Q: What does HSE06 give for MgZn5S4Se2 (P3m1) (at 4 gigapascals)?
A: The a-axis lattice constant is 3.848 Å, the cell parameter along the c axis is 19.01 Å, the crystal density is 4.340 g/cm3, the mean nearest-neighbor separation is 2.342 Å, the minimum distance from Mg to its nearest neighbors is 2.404 Å and the longest Mg bond length in the first coordination shell is 2.449 Å.

Task: estimate the PBEsol result for CaZrSeO6 (P312) (biaxial ε_∥ = +1.6%, (11-20) plane).
Answer: calculated VBM–CBM gap 1.94 eV

Task: estimate the BEEF-vdW result for Au2InSn (Cm) (remark: doubtful: it includes the strain energy of another functional's geometry).
Answer: ΔE relative to the R3m configuration 19.00 meV/atom

Q: What does vdW-DF3-opt1 give for Cs2InH5 (P4/mmm)?
A: The lowest zone-center optical phonon frequency (negative if imaginary) is 43.67 cm⁻¹.